DFT results

- Ca3STe2 (I4/mmm), constrained to the Sr3STe2 lattice: DFT-HSE06 calculated electronic band gap 2.76 eV
- AgAlSiSe4 (I-4): MS-B86bl ΔHf -0.51 eV per atom
- In3GaP4 (P-4m2): DFT-HSE06 lowest zone-center optical phonon frequency (negative if imaginary) 64.08 cm⁻¹
- Zr3CN2 (Cm), constrained to the Nb3CN2 lattice: DFT-PBEsol EPC constant λ 0.622, electron MFP at 300 K 3.290 nm